First-principles data

## Zn3Au6Sr2 (No. 167), neutral interstitial O atom, supercell of 44 atoms
vdW-DF-C09 results
density of states within about 0.4 eV of the Fermi energy: 0.329 states/eV per atom

## Ga5In2As5Sb2 (No. 8), neutral Ga self-interstitial, supercell of 42 atoms
r²SCAN results
remark: doubtful: the result may have an error that comes from the set-up or the analysis
maximum displacement of a host atom from its unrelaxed position: 2.542 Å

## Sn12ScLa3 (No. 123), neutral Sn vacancy (site 5 of 5), supercell of 32 atoms
r²SCAN results
density of states within about 0.4 eV of the Fermi energy: 0.530 states/eV per atom

## NbBi2NaO6(010) surface (No. 14), 9.1 Å slab
GAM results
ionisation energy: 5.48 eV

## SnPbSe2 (No. 2), P replacing Se (next to 2 Pb and 4 Sn), substitution level 1/12
r²SCAN results
remark: doubtful: it includes the strain energy of another functional's geometry
energy of substitution: 1.16 eV

## GaRhRuTa(100) surface (No. 119), 8.2 Å slab
TM results
work function Φ: 4.63 eV

## ScTl5S4 (C2/m), sheet, 1 layer
GLLB-SC results
computed minimum direct energy gap: 2.413 eV

## PtRhGe2 (No. 31), Ru replacing Rh, substitution level 1/8
HSE results
density of states within about 0.4 eV of the Fermi energy: 0.142 states/eV per atom